CsPt3CdIn4 in P-4m2
functional: r2SCAN+rVV10
bulk modulus: 49 GPa

Y3Pd5 (310) in Cmcm
functional: r²SCAN
work function: 3.5 eV

BaCuSF (100) in P4/nmm
functional: r²SCAN
surface energy: 0.5 J/m2

Fe4ZnAl3 in I4/mmm
functional: revTPSS
magnetic moment: 0.0 μB/atom

calcite-type GaBO3
functional: HSE06
calculated least direct gap: 6.21 eV
calculated band gap with spin-orbit coupling: 6.20 eV

Ru2TaO6 in Cmmm
functional: r²SCAN
remark: the magnetic order is undecided
magnetic moment: 0.0 μB/atom

HfAu2 in I4/mmm, (211) surface
functional: r²SCAN
work function: 4.6 eV

Ti2PdBi in I4/mmm
functional: r²SCAN
remark: the magnetic order is undecided
largest atomic moment: 0.85 μB
magnetisation: 0.28 T
size of the spin polarisation at Fermi level: 55 %
lead of parallel spins over the best other order: 1.3 meV per magnetic atom

Chevrel-phase Mo3Se4 (21-31)
functional: r²SCAN
surface energy: 0.4 J/m2

Sr3WN4 (010) in Pmn2_1
functional: r²SCAN
surface energy: 0.8 J/m2

SiC in Pbca
functional: G₀W₀@r2SCAN
calculated least direct gap by G0W0 with spin-orbit coupling: 4.25 eV
calculated excess of the least direct gap over the band gap by G0W0 with spin-orbit coupling: 0.39 eV

NaRhBi in I4/mmm
functional: r2SCAN+rVV10
bulk modulus: 46 GPa

Y2CoP in P6_3/mmc
functional: r²SCAN
formation energy: -0.8 eV/atom

Ag2CdSnS4 in I-4
functional: evGW0
calculated band gap: 1.6 eV

Li2BaGeTe4 in I-42m
functional: r2SCAN+rVV10
magnetic moment: 0.0 μB/atom

CaMg2As2 in P-3m1
functional: HSE06
calculated band gap: 1.9 eV

PtGaSi in R-3m
functional: r²SCAN
formation energy: -0.6 eV/atom

Ti2OsPd2 in I4/mmm
functional: r²SCAN
shear modulus: 81.8 GPa
Young's modulus: 217 GPa

Mg2CoIr5B2 in P4/mbm, V_Co⁰ center, Co-rich
functional: r²SCAN
formation energy: 1.5 eV

AcC9 in P-3m1
functional: r2SCAN+D4
formation energy: -0.1 eV/atom

ScHf3C4 in R-3m
functional: r²SCAN
volume: 13 Å³/atom

Se2S7 in P3_1, As_Se center
functional: the study of a defect (r2SCAN+rVV10, against HSE06's band edges)
defect's formation energy in mid-gap, under the growth that favours it: 1.22 eV

SbTe5 in C222_1
functional: r2SCAN+D4
mean surface energy of the equilibrium shape: 0.28 J/m²
flatness of the equilibrium shape: 1.06
elongation of the equilibrium shape: 1.04
formation energy of a 5 nm particle: 0.068 eV per atom

NbTe2 in Cmc2_1
functional: optB86b-vdW
magnetic moment: 0.0 μB/atom